Task: estimate the PET-OMat-S (machine-learned potential) result for orthorhombic Sn3Pb2S2Se3 [Imm2] (remark: doubtful: the cell and its end members may not have kept one structure).
Answer: energy relative to the composition-weighted average of Pb5S2Se3 and Sn5S2Se3 in their Immm forms 2.861 meV/atom